r²SCAN run on Ca3 N4 Np1 (No. 139) finished: bulk modulus = 124 GPa
r2SCAN+U run on O6 Sr2 Tc1 V1 (No. 65) finished: largest atomic moment = 1.41 μB, magnetisation = 0.10 T
r²SCAN run on B2 C1 La1 Pd2 (No. 139) finished: net moment = 0.00 μB/atom
r²SCAN run on Ge2AsP3 (Pnma) finished: calculated least direct gap = 1.30 eV